A (1 1 0)-oriented surface of Sn2SrCs2S4 (C2/m) (d_slab = 7.9 Å) was studied in BLYP, where its CBM depth below vacuum equals 2.13 eV.

A (1 0 0)-oriented surface of MgBa2S2I2 (I4/mmm) (d_slab = 7.4 Å) was studied in HSE06, where its CBM depth below vacuum equals 2.15 eV.

The (010) surface of Al2SSe2 (Imm2) (11.3 Å film) was studied in r2SCAN, where its CBM depth below vacuum equals 3.69 eV.

Within HSE03, a sheet of Bi3SbGa2Te9 (Cm) (1 layer) (remark: doubtful) is found to have a CBM depth below vacuum of 4.54 eV.